Computed values

CuPdSnS4 (Imma, #74) by r2SCAN meta-GGA -> Sn 5p PDOS per atom integrated over occupied states 2.0, S 3p PDOS per atom integrated over occupied states 4.6, occupied S 3p band center relative to the Fermi level -4.08 eV
Sc6Zn5Ga (Cmmm, #65) by r2SCAN meta-GGA -> average atomic basin volume of scandium from Bader analysis 12.3 Å³, average atomic basin volume of zinc from Bader analysis 24.2 Å³, average atomic basin volume of gallium from Bader analysis 27.1 Å³
HfNiIr (P63/mmc, #194) by r2SCAN meta-GGA -> Drude plasma energy ħΩ_p 4.36 eV, vF,rms 4.46 ×10⁵ m/s, λ × ρ0 12.5 ×10⁻¹⁶ Ω m², lowest plasma frequency ωp 4.16 eV, largest principal plasma frequency 4.73 eV, product of bulk resistivity and mean free path (ρ0λ) along the optimal axis 10.5 ×10⁻¹⁶ Ω m²
Ca2Cu2Sn3 (C2/m, #12) by r2SCAN meta-GGA -> E_form -0.33 eV/atom